DFT results

Compound	Space group	Method	Result
Ba4 Bi1 O6	R-3c	r2SCAN	mean Bader charge (Ba) 1.53 e; mean Bader charge (Bi) 1.96 e; mean Bader charge (O) -1.35 e
Al1 Pt2 Sr2 Zn1	Ibam	r2SCAN	mean Bader charge (Sr) 1.33 e; mean Bader charge (Pt) -2.36 e; mean Bader charge (Zn) 0.26 e; mean Bader charge (Al) 1.80 e
Pu2BrCl4	R-3m	r²SCAN+U	mean Bader charge (Pu) 1.85 e; mean Bader charge (Br) -0.69 e; mean Bader charge (Cl) -0.75 e
Ca3 P4 Pd4	Pmmm	r2SCAN	mean Bader charge (Ca) 1.45 e; mean Bader charge (Pd) -0.41 e; mean Bader charge (P) -0.67 e